DFT results

Crystal	Symmetry	Case	Functional	Remark	Principal ⁶⁹Ga hyperfine value (smallest in size) [MHz]	Principal ⁶⁹Ga hyperfine value (middle in size) [MHz]	Principal ⁶⁹Ga hyperfine value (largest in size) [MHz]
α-quartz silica	-	Ga on the Si site complexed with Mg on the Si site, charge 0, spin 1/2, about C1 symmetry, nucleus: Ga with 4 O at 1.74 to 2.21 Å, part of the defect, 3.55 Å from the atom with the most spin	HSE06 hybrid DFT	the isotropic part lacks core polarization	0.19	-0.80	-0.80
hexagonal gallium nitride	-	Mo on the Ga site, charge +1, spin 1, about C3v symmetry, nucleus: Ga with 4 N at 1.93 to 1.98 Å, 3.24 Å from the atom with the most spin, mean of 6 alike	HSE06 hybrid DFT	the isotropic part lacks core polarization	38.4	38.5	45.8
beta-gallium oxide	-	Ag on the Ga site, charge 0, spin 1, on the Ga site with 6 O at a mean 2.00 Å, about Cs symmetry, nucleus: Ga with 4 O at 1.83 to 1.86 Å, 3.36 Å from the atom with the most spin, mean of 2 alike	HSE06 hybrid DFT	the isotropic part lacks core polarization	-8.36	-11.1	-11.9
IGZO (InGaZnO4)	P2/m, monoclinic	W on the In site complexed with an In vacancy defect, Ga and Zn ordered in rows, charge -1, spin 1/2, on the In site with 6 O at a mean 2.19 Å and the In site with 6 O at a mean 2.19 Å, about C1 symmetry, nucleus: Ga with 5 O at 1.87 to 2.17 Å, 3.57 Å from the atom with the most spin	HSE06 hybrid DFT	sensitive to the k-mesh; the isotropic part lacks core polarization	57.5	57.7	65.4
zinc-blende gallium phosphide	-	Cd on the Ga site complexed with a P vacancy defect, charge +1, spin 1/2, about Cs symmetry, nucleus: Ga with 4 P at 2.36 to 2.39 Å, 3.68 Å from the atom with the most spin, mean of 2 alike, the lower in isotropic coupling's size of 2 such	HSE06 hybrid DFT	this charge is never the stable one; the isotropic part lacks core polarization	14.4	14.7	20.3